DFT results

Q: What does DFT (r2SCAN) give for a self-trapped hole (STH) in MgScGaO₄ [Imma]?
A: The trapping energy E_trap is 0.59 eV, the trap level above the valence band edge is 1.88 eV, the lattice distortion energy is 1.29 eV and the hopping barrier is 0.05 eV.

Task: estimate the DFT (r2SCAN) result for Y₂IrPtIn₄ (0 0 1) [Amm2] (outermost layer Y, subsurface 2 In and Pt).
Answer: WF 3.33 eV

Q: What does DFT (r2SCAN) give for La₂PtAl₆Si₄ (101̄1) [R3̄m] (outermost layer La, subsurface Al)?
A: The direction-averaged surface stress (tensile positive) is 0.1 N/m.

Q: What does DFT (r2SCAN) give for CaCoN₃ (0 1 0) [C2/m] (outermost layer CaCoN₃, subsurface CaCoN₃)?
A: The direction-averaged surface stress (tensile positive) is 0.1 N/m.

Task: estimate the DFT (r2SCAN) result for the (0 0 1) facet of scheelite-type barium molybdate(VI) (outermost layer 2 O, subsurface BaMo, from the bulk band edges).
Answer: IP 7.28 eV

Q: What does PBE0 give for a V_N-P_Si pair in β-trisilicon tetranitride [P6₃/m] (remark: P_Si–v_N can rearrange into a lower defect)?
A: The (2+/0) charge transition level above the VBM is 2.12 eV.

Task: estimate the r²SCAN with HSE06 band edges result for the P_Ga defect in ordered Ga₀.₅Al₀.₅P [R3m].
Answer: (2+/+) charge transition level above the VBM 1.14 eV, (2+/+) charge transition level below the CBM 1.13 eV, (+/0) charge transition level above the VBM 1.34 eV, donor ionization energy (+/0) 0.92 eV, acceptor ionization energy (0/-) 2.10 eV and (0/-) charge transition level below the CBM 0.16 eV

Q: What does DFT (r2SCAN) give for YMg₁₀Ag₂ (0 1 1) [Fmmm] (outermost layer YMg₄, subsurface Mg)?
A: The WF is 3.82 eV.